According to PBE, RuNbO₄ (F222) has a maximum local spin moment of 0.265 μB.
According to PBEsol, Sr_K in high-pressure rhombohedral KO₃Cl (1 out of 7) has a maximum local spin moment of 0.075 μB.
At the revTPSS level, MgNiO₂ (R3̄m) shows a maximum local spin moment of 1.587 μB.
According to r²SCAN, HfTi₂VO₈ (P2/m) has a maximum local spin moment of 1.003 μB.
At the PBE+D3(BJ) level, ZnCuAl4O8 (F-43m) shows a maximum local spin moment of 0.608 μB.
According to PBE, a neutral Ga vacancy (site 4 of 4) in Ga4Al3As7 (Cm) (42-atom cell) has a maximum local spin moment of 0.116 μB.
At the PBE level, neutral V_Sn (site 2 of 2) in HgZn₂Sn₃P₆ (P4̄m2) (supercell of 24 atoms) shows a maximum local spin moment of 0.000 μB.
According to r²SCAN, Ho3ScN4 (Pm-3m) (remark: not the ground state) has a maximum local spin moment of 3.935 μB.